First-principles data

Q: What does HSE12s give for a (11-20)-oriented surface of copper iridium sulfide (CuIrS2) (R-3m, rhombohedral) (14.3 Å thin film)?
A: The ionisation energy is 5.9 eV.

Q: What does DFT-r2SCAN give for a (010)-oriented surface of bismuth indium sulfide (BiIn3S6) (P21/m, monoclinic) (5.8 Å thin film)?
A: The ionisation energy is 5.7 eV.